When a substrate-free ZrO2 film 7 cation layers thick, cut parallel to the (112) plane of the tetragonal P42/nmc crystal (indices defined for lattice constants 3.6, 3.6, 5.2 Å, nothing adsorbed) is calculated with r2SCAN+rVV10 (remark: not checked against measurements), the vertical distance from cation layer 1 to cation layer 2, counted from the surface and averaged over the upper and lower faces is 1.519 angstrom, the vertical distance from cation layer 2 to cation layer 3, counted from the surface and averaged over the upper and lower faces is 1.978 angstrom and the vertical distance from cation layer 3 to cation layer 4, counted from the surface and averaged over the upper and lower faces is 1.791 angstrom.